Computed values

| Compound | Case | Method | Remark | Result |
|---|---|---|---|---|
| interstitial oxygen near the interface between amorphous HfO2 and the underlying amorphous SiO2 | 5.0 Å past interface 1 into the amorphous SiO2, for q = 0 bound to 1 O + 1 Si, for q = -2 bound to 2 Si | TASK | one site in one model; a metastable level in HSE06; the same calculation in HSE06 missed its lab check | Et − Ev (0/-1), a-HfO2 2.85 eV; Et − Ev (-1/-2), a-HfO2 2.95 eV |
| V_O + 2 H near the a-HfO2/a-Al2O3 interface | 0.1 angstroms inside the Al2O3 (amorphous) from interface 1 | TASK | one site in one model; one charge is only metastable; the passivant doesn't stay bonded at the defect; a nearby site is lower; a lower state of another sort isn't counted; the same calculation in HSE06 missed its lab check | Et − Ev (+3/+2), a-HfO2 -0.62 eV |